Simulation summary

Tb2W2Si2C (space group C2/m), (001) surface | PBE | ΔE_ads of H* (GGA-PBE) -0.79 eV | ΔE_ads of N* (GGA-PBE) -0.96 eV | adsorption energy difference, H minus N (DFT-PBE) 0.17 eV